formula & space group & system & experiment & functional & remark & result \\
\hline
monoclinic GaN4 & C2/m, #12 & - & - & DFT (PBEsol) & - & lowest zone-center optical phonon frequency (negative if imaginary) 217.8 1/cm \\
monoclinic K2PdHg2Cl8 & C2/m, #12 & +1.5% biaxial strain in the (100) plane & - & DFT (PBEsol) & - & orientationally averaged effective hole mass (harmonic average) 2.674 m_e; energy difference ΔE with respect to the unstrained lattice 0.578 meV atom⁻¹; half-trace of the in-plane stress tensor (compression negative) 0.328 GPa \\
cubic HfCo2Sn & Pm-3m, #221 & - & - & DFT (r2SCAN) & doubtful: it includes the strain energy of another functional's geometry & ΔE relative to the Fm-3m configuration 166.7 meV atom⁻¹ \\
Li4CoSn2S7 & C2 & - & - & DFT (PBEsol) & - & effective mass of electrons 1.18 m_e \\
rhombohedral TiV2CrC4 & R3m, #160 & - & - & DFT (r2SCAN) & doubtful: a missing or small moment may come from starting with too little spin, or none & density of states within about 0.2 eV of the Fermi energy 0.492 states/eV per atom \\
monoclinic GaAl4B3As8 & Cm, #8 & - & - & DFT (r2SCAN) & - & orientationally averaged effective hole mass (harmonic average) 0.217 m_e \\
orthorhombic IrCo2Cu2Al & Imm2, #44 & at 3 GPa & - & hybrid DFT (HSE06) & doubtful & V/N 12.8 Å^3/atom \\
monoclinic CrZr2NbN4 & C2/m, #12 & - & - & DFT (PBEsol) & - & average Zr-site bond length (6 nearest neighbors) 2.249 Å \\
tetragonal Al2Cu & I4/mmm, #139 & - & Al2Cu (I4/mcm): formation enthalpy -9.75 kcal/mol (298 K) & r2SCAN-L & - & E_form -0.08 eV/atom \\
triclinic Zn3STe2 & P1, #1 & - & - & DFT (PBEsol) & - & ΔE relative to the C222 configuration -6.096 meV atom⁻¹ \\
NaCl-type LuBi & - & -1% uniaxial strain along [001] & - & PET-OMAD-S (machine-learned potential) & - & lowest zone-center optical phonon frequency (negative if imaginary) 95.88 1/cm \\
monoclinic Tl2Te5 & C2/m, #12 & - & - & hybrid DFT (HSE06) & doubtful & computed VBM–CBM gap 0.34 eV \\
Y4GaScN6 & C2/m & - & - & PBE0 & - & computed VBM–CBM gap 2.29 eV \\
Sr6IrO & P-31m & on the lattice of Ba6IrO & - & DFT-LDA & doubtful: the average over energy may be far from the value at the Fermi level itself, and can even change the other way & density of states within about 0.2 eV of the Fermi energy 0.719 states/eV per atom \\
orthorhombic Ti15In6Bi2As & Fmmm, #69 & - & - & rev-vdW-DF2 & - & computed VBM–CBM gap 0.00 eV \\
trigonal Nb2ZrSe4Te2 & P-3m1, #164 & - & - & PET-MAD-S 1.6 (machine-learned potential) & doubtful: it includes the strain energy of another functional's geometry & E_form -1.00 eV/atom \\
Ge3Si3N8 & C2 & - & - & hybrid DFT (HSE06) & - & average Ge-site bond length (4 nearest neighbors) 1.837 Å \\
tetragonal CuInGeS4 & I-4, #82 & - & - & DFT (r2SCAN) & - & bulk modulus K 44 GPa \\
trigonal SrPbTeO6 & P312, #149 & on the lattice of SrSnTeO6 & - & MACE-MPA-0 (machine-learned potential) & - & single-crystal elastic constant C44 34.59 GPa; VRH Poisson's ratio 0.334; polycrystalline longitudinal elastic wave velocity v_l 4.873 km/s; shear sound speed (polycrystalline) 2.435 km/s; Debye temperature derived from elastic moduli 327.8 K \\
MgHg2Zn2Se5 & C2221 & - & - & DFT-LDA & doubtful: it includes the strain energy of another functional's geometry & E_form -0.57 eV/atom \\
rhombohedral Ba2TlVO6 & R-3, #148 & - & - & mTASK & doubtful & orientationally averaged effective hole mass (harmonic average) 0.730 m_e \\
Mg2CdZn2S5 & I-4m2 & - & - & LMBJ & - & orientationally averaged effective hole mass (harmonic average) 1.198 m_e \\
cubic TiIrCoCu & F-43m, #216 & - & - & DFT (r2SCAN) & doubtful & spin polarization near the Fermi level -76.01 % \\
trigonal Ta2N & P-31m, #162 & +2.4% uniaxial strain along [1-100] & unstrained Ta2N (hexagonal, P63/mmc): band gap 0 eV (metallic, no gap) & DFT (r2SCAN) & - & computed VBM–CBM gap 0.00 eV \\
CaW2O6 & P-31m & - & - & DFT (r2SCAN) & - & a-axis length 5.105 Å; c-axis length 5.199 Å; ρ 7.128 g/cm³; ⟨d_NN⟩ 2.023 Å \\
trigonal Pb3S2Te & P-3m1, #164 & P3m1 order with 17% unlike pairs & - & B1WC & doubtful: it includes the strain energy of another functional's geometry & total energy minus that of the P-3m1 configuration in which 33% of pairs are unlike -0.294 meV atom⁻¹ \\
cubic CaRh2 & Fd-3m, #227 & - & - & DFT (PBEsol) & - & V/N 17.2 Å^3/atom \\
triclinic HgGa2S2Se2 & P1, #1 & - & - & DFT (PBEsol) & - & effective mass of electrons 0.14 m_e \\
tetragonal CrPt2Cd & P4/mmm, #123 & - & - & SevenNet-l3i5 (machine-learned potential) & - & E_form -0.28 eV/atom \\
tetragonal La2CrRu3P4 & P-4m2, #115 & - & - & DFT (PBEsol) & doubtful & density of states within about 0.2 eV of the Fermi energy 0.673 states/eV per atom \\
tetragonal Zn2TiO4 & P4_322, #95 & +1.5% biaxial strain in the (001) plane & - & PET-OMat-S (machine-learned potential) & - & energy difference ΔE with respect to the unstrained lattice 2.764 meV atom⁻¹; half-trace of the in-plane stress tensor (compression negative) 2.603 GPa \\
orthorhombic Nb2C & Pnnm, #58 & - & Nb2C (Mo2C type, hexagonal, P63/mmc): formation enthalpy -190 kJ/mol, or -0.6564 eV/atom (298 K) & r2SCAN-L & doubtful: it includes the strain energy of another functional's geometry & E_form -0.58 eV/atom \\